Simulation summary

Within ωB97X-D3(BJ), the transition state of the gas-phase ligand exchange Rh(Me-amd)(CO)2 + Al(CH3)3 → Rh(CH3)(CO)2 + Al(Me-amd)(CH3)2 (singlet path, step 1 of 2; Me-amd: N,N'-dimethylacetamidinate) is found to have a length of the Rh–N bond that is cleaved in the reaction of 2.10 angstrom, a Mayer bond order of the reaction's scissile Rh–N bond of 0.54, a length of the Al–C bond that is cleaved in the reaction of 2.06 angstrom, a Mayer bond order of the reaction's scissile Al–C bond of 0.79, a rhodium–carbon distance for the bond that the reaction forms of 2.50 angstrom and a Rh-C MBO (bond formed on reaction) of 0.33.